Calculations on SrCaCuO$_{2}$F$_{2}$ [Cmcm] with DFT-PBEsol yield a lowest optical phonon at the zone centre (negative if imaginary) of 108.6 cm⁻¹. With DFT-PBEsol, we obtain for HfZn$_{3}$Ga$_{3}$ [R$\bar{3}$m] (-1% biaxial strain in the (0001) plane) a calculated band gap of 0.00 eV. Calculations on La$_{3}$FeIn [Pm$\bar{3}$m] with PBEsol+U yield a density of states within about 0.2 eV of the Fermi level of 0.826 states/eV per atom. With r2SCAN0, we obtain for SbGaO$_{2}$Se [P4mm] (-0.75% biaxial strain in the (001) plane) an onset of strong absorption (10 per μm) of 3.901 eV, a reflectance at 589 nm of 20.74 %, a refractive index at 589 nm of 2.672, an extinction coefficient at 589 nm of 0.000, a refractive index at 193 nm of 2.600 and an extinction coefficient at 193 nm of 1.753. With HSE06+D3, we obtain for phosphorus trifluoride (PF$_{3}$) [Ama2] a volume of 18.2 Å³ per atom. With DFT-PBEsol, we obtain for B$_{4}$NP$_{2}$As [P3m1] an elastic constant C44 of 99.74 GPa, a Poisson's ratio (Hill average) of 0.327, a Vickers hardness (empirical estimate) of 10.43 GPa, a longitudinal speed of sound in a polycrystal of 8.449 km/s, a transverse speed of sound in a polycrystal of 4.282 km/s and an elastic Debye temperature of 648.5 K. Calculations on Co$_{4}$Ag$_{3}$ [R$\bar{3}$m] (+1.5% uniaxial strain along [11-20]) with BEEF-vdW yield a magnetic moment of 0.97 μB per atom. With DFT-r2SCAN, we obtain for MoAu4 [C2/m] a magnetic moment of 0.00 μB per atom. Calculations on CsNa$_{2}$VO$_{4}$ [I$\bar{4}$2m] with PET-MAD-S 1.6 (machine-learned potential) yield a lowest optical phonon at the zone centre (negative if imaginary) of 87.94 cm⁻¹. With DFT-HSE06, we obtain for Cs$_{5}$AuO$_{2}$Te [P4/mmm] (+1.5% uniaxial strain along [001]) a volume of 39.6 Å³ per atom. With PBEsol+DMFT, we obtain for Co$_{2}$Pd$_{2}$Cu$_{3}$ [Imm2] a largest lasting moment of a d shell in the paramagnet of 1.694 μB and a largest instantaneous moment of a d shell of 1.882 μB. Calculations on Zr3Ga3Al2 [Pmmm] (-0.75% biaxial strain in the (100) plane) with PET-OMat-S (machine-learned potential) yield a volume of 18.3 Å³ per atom. With DFT-r2SCAN, we obtain for SrPd$_{4}$O$_{8}$ [R$\bar{3}$m] a formation energy of -0.84 eV per atom. With DFT-PBEsol, we obtain for AgHg$_{2}$GaS$_{4}$ [I$\bar{4}$2m] a bulk modulus of 66 GPa. With DFT-PBEsol, we obtain for TaNi$_{2}$B$_{4}$ [Immm] (at 3 GPa) a density of states within about 0.2 eV of the Fermi level of 0.388 states/eV per atom. Calculations on BeK$_{2}$SiTeSe$_{3}$ [P1] with DFT-r2SCAN yield a calculated smallest direct gap of 3.153 eV. Calculations on Ti8AgAuAl6 [I4/mmm] with DFT-PBEsol yield a formation energy of -0.38 eV per atom. Calculations on In$_{2}$Ga$_{2}$PSb$_{3}$ [P$\bar{4}$m2] with N12 yield a volume of 29.1 Å³ per atom. Calculations on barium sulfide (BaS) [P6$_{3}$mc] with DFT-r2SCAN yield a density of 3.622 g/cm³, a mean distance to the nearest neighbour of 3.072 Å, a lattice constant a of 5.320 Å, a lattice constant c of 12.68 Å and a mean distance from the S site to its first shell of neighbours of 3.097 Å. As measured, BaS (Fm-3m) has a density of 4.25 g/cm³ (given as specific gravity). Calculations on Ag2Cu7 [Immm] with DFT-r2SCAN yield a lowest optical phonon at the zone centre (negative if imaginary) of 57.10 cm⁻¹. With r2SCAN+D3(BJ), we obtain for NbW3S7Se [P3m1] a volume of 18.5 Å³ per atom. With DFT-r2SCAN, we obtain for Rb$_{2}$SrF$_{2}$I$_{2}$ [I4/mmm] a bulk modulus of 20 GPa. Calculations on Sc2Au4Cd3 [P-3m1] with PET-MAD-S 1.6 (machine-learned potential) yield a lowest optical phonon at the zone centre (negative if imaginary) of 33.98 cm⁻¹. With mTASK, we obtain for C6H4ClNO [P21] (at 0.5 GPa) an electron effective mass of 5.49 electron masses.